Computed values

1. UCrO4 (space group No. 60): HSE06 (on a learned potential's structures, which DFT didn't relax again where its forces were small, with any size correction from that potential's own relaxations, and in HSE06's lattice) (remark: here with no correction for the supercell's size) HSE06 migration energy for vacancy-mediated O diffusion along the most favorable pathway 1.14 eV
2. NbZrO4 (space group No. 12): a search for hops corrected in HSE06 (with a learned potential, which alone relaxed some or all structures) (remark: here with no correction for the supercell's size) HSE06 migration energy for vacancy-mediated O diffusion along the most favorable pathway 1.35 eV
3. double perovskite MoNiBa2O6, ion: O, by: vacancy, directions: 1: a search for hops corrected in HSE06 (with a learned potential, which alone relaxed some or all structures) HSE06 migration energy for vacancy-mediated O diffusion along the most favorable pathway 1.26 eV
4. Al2MnO4 spinel: a search for hops corrected in HSE06 (with a learned potential, which alone relaxed some or all structures) (remark: here with no correction for the supercell's size) HSE06 migration energy for vacancy-mediated O diffusion along the most favorable pathway 0.78 eV